When adsorbed CH4 on Al-terminated NiAl(100) is calculated with optB88-vdW//rev-vdW-DF2 (remark: the same calculation in rev-vdW-DF2 missed its lab check on binding energies), the free energy of adsorption with harmonic vibrational contributions at 200 °C and 10 Pa is 0.65 eV, the free energy of adsorption with harmonic vibrational contributions at 300 °C and 10 Pa is 0.80 eV and the free energy of adsorption with harmonic vibrational contributions at 400 °C and 10 Pa is 0.94 eV. We ran optB88-vdW//rev-vdW-DF2 on SiI3N(CH3)2 adsorbed on Si-terminated HfSi(210) (axes b < c < a) (remark: the same calculation in rev-vdW-DF2 missed its lab check on binding energies; an adsorbate has partly split; some starts fell apart, so it may be short-lived) and found that its free energy of adsorption with harmonic vibrational contributions at 200 °C and 10 Pa is -1.20 eV, its free energy of adsorption with harmonic vibrational contributions at 300 °C and 10 Pa is -0.92 eV and its free energy of adsorption with harmonic vibrational contributions at 400 °C and 10 Pa is -0.65 eV. We ran rev-vdW-DF2 on adsorbed AlCl on θ-CuAl2(101) with mixed Al/Cu termination (remark: this method missed its lab check on binding energies) and found that its free energy of adsorption with harmonic vibrational contributions at 200 °C and 10 Pa is -0.75 eV, its free energy of adsorption with harmonic vibrational contributions at 300 °C and 10 Pa is -0.52 eV and its free energy of adsorption with harmonic vibrational contributions at 400 °C and 10 Pa is -0.29 eV. We ran rev-vdW-DF2 on NHNH(ads) on Rh(100) (remark: this method missed its lab check on binding energies) and found that its free energy of adsorption with harmonic vibrational contributions at 200 °C and 10 Pa is -1.77 eV, its free energy of adsorption with harmonic vibrational contributions at 300 °C and 10 Pa is -1.49 eV and its free energy of adsorption with harmonic vibrational contributions at 400 °C and 10 Pa is -1.22 eV. When cyclo[CH(SiH3)CHCHCHCH]* on Si/Ti-terminated Ti5Si3(0001) is calculated with rev-vdW-DF2 (remark: this method missed its lab check on binding energies; the program warned about an electronic state; some starts fell apart, so it may be short-lived), the free energy of adsorption with harmonic vibrational contributions at 200 °C and 10 Pa is -1.31 eV, the free energy of adsorption with harmonic vibrational contributions at 300 °C and 10 Pa is -1.02 eV and the free energy of adsorption with harmonic vibrational contributions at 400 °C and 10 Pa is -0.74 eV.